Task: estimate the r2SCAN result for Au<sub>Zn</sub> in zinc-blende ZnS [F-43m, cubic] (remark: the spin is unsure).
Answer: unpaired electrons (charge +1) 2, unpaired electrons (charge 0) 1, unpaired electrons (charge -1) 0.0 and local moment on the Au atom (charge +1, in its PAW sphere) 0.41 μB